Simulation summary

LiCrP2O7 (lithium chromium pyrophosphate) in P2_1 was studied in r²SCAN+U, where its average spin moment m_s per Cr site including the moments it induces equals 3 μ_B.